Crystal; Symmetry; System; Method; Remark; Result; experiment
HfWO₄; Cmmm; point defect Nb_{W}, substituted fraction x = 1/4; DFT-PBEsol; -; "a-axis lattice constant 6.774 Å; b lattice parameter 6.938 Å; lattice parameter c 3.034 Å; avg. dopant–NN distance (6 neighbors) 2.061 Å; relative change in mean atomic volume 0.464 %"; -
InGaSb2; Cm; -; PBEsol+D3(BJ); -; DOS near EF (about ±0.2 eV) 0.393 states/eV per atom; -
SnSi₃O₈; Cmmm; point defect F_{O} (next to 3 Si), substituted fraction x = 1/32; SevenNet-0 (machine-learned potential); -; energy of substitution -0.39 eV; -
CsCl-type CaHg; -; -; DFT-PBE; -; DOS near EF (about ±0.4 eV) 0.586 states/eV per atom; -
Rb2SnI6; Fm-3m; -; PBEsol+D3(BJ); -; heat of formation -1.56 eV/atom; -
MnNiAl2; P4/mmm; (110) surface, 4.0 Å film; DFT-PBE; -; surface energy per unit area 1.75 J/m²; -
β1-trinickel silicide; -; (111) surface plane, t_film = 8.1 Å; DFT (LDA); doubtful: it includes the strain energy of another functional's geometry; surface energy per unit area 2.43 J/m²; -
vanadium diboride; -; (11-20)-oriented film, approximately 8 Å thick, with Cr on the outermost V sites; WC; -; computed band-gap energy 0.00 eV; -
ZrSnS₂Se₂; Cm; -; r2SCAN+rVV10; doubtful: it includes the strain energy of another functional's geometry; heat of formation -1.04 eV/atom; -
HfSiC₂; R3m; (11-20) surface plane, t_film = 8.2 Å; PBE0@PBE; -; computed band-gap energy 2.13 eV; -
Ge₃Si₃N₈; R-3m; point defect C_{N} (next to 2 Ge and 2 Si), with 12.5% carbon; PBE+D3; -; "net spin magnetic moment per cell 0.965 μ_B; maximum local spin moment 0.527 μ_B"; -
CoCu; C2/m; -; DFT-PBE; -; net magnetic moment μ 0.81 μ_B/atom; -
cubic boron arsenide; -; -; PBE0@PBE; -; computed band-gap energy 2.49 eV; band gap = 1.81 eV (cubic)
NaLi2Cu3Cl6; P31m; -; DFT-PBE; doubtful; hole effective mass (harmonic mean over directions) 1.477 m₀; -
Ga₄AlPAs₄; P1; point defect V_{As}⁰ (site 1 of 4), simulation box of 30 atoms; PW91; doubtful: the moment doesn't fit the electron count, so bands are partly filled on this k-mesh; "net spin magnetic moment per cell 0.773 μ_B; maximum local spin moment 0.058 μ_B"; -
GaAlSb₂; P-4m2; point defect Cd_{Ga}, with 25% cadmium; PW91; -; computed energy gap between occupied and unoccupied states 0.000 eV; -